We ran LDA + Kubo-Greenwood on PBEsol geometries on randomly distributed H interstitials in NiSi<sub>2</sub> in Fm-3m (mean over directions with stationary atoms, 12.1 defects for every 100 sites of the host lattice) (remark: not checked against measurements; over 15% unsure, as the sampled cells differ; many defects may have changed form on relaxing; not fully relaxed) and found that its residual resistivity is 38.7 μΩ cm and its residual resistivity per defect concentration is 3.2 μΩ cm per % of sites.